{"compound": "initially bare RuAl(110), after adsorbing 4.0 Br per nm²", "system": "1.00 nm² cell", "method": "r2SCAN+rVV10", "remark": "from a provisional projection; r2SCAN+rVV10's magnetism here may be an artefact", "mean ICOHP of the intact back bonds to Ru before the modification (surface Al bonded to 1 Br of the added atoms) [eV]": -1.89, "mean ICOHP of the intact back bonds to Ru after the modification (surface Al bonded to 1 Br of the added atoms) [eV]": -1.76}
{"compound": "clean Ru(0001) surface after uptake of 4.0 F atoms/nm²", "system": "periodic surface cell, 0.76 nm² in area", "method": "r2SCAN+rVV10", "remark": "from a provisional projection", "mean ICOHP of the intact back bonds to Ru before the modification (surface Ru bonded to 1 F of the added atoms) [eV]": -1.57, "mean ICOHP of the intact back bonds to Ru after the modification (surface Ru bonded to 1 F of the added atoms) [eV]": -1.50}